Simulation summary

Ta2V11 (R-3m); DFT-r2SCAN; mean Bader basin volume (Ta) 17.5 Å³; mean Bader basin volume (V) 14.0 Å³